First-principles data

formula, case, theory, remark, harmonic wavenumber [cm^-1]
"hydroxylated α-cristobalite SiO₂(101) (single silanols, 4.9 OH/nm²)", "band of the bend of OH bonded to Si (the highest in wavenumber of 4 such; one mode per cell) at the reacting site after the step O-H* + Si(nPr)(OMe)3 → O-Si(nPr)(OMe)2* + MeOH, 1.6 nm² per periodic cell", DFT-PBEsol, such values missed their lab check in r2SCAN+rVV10; the product may have lower forms, 1067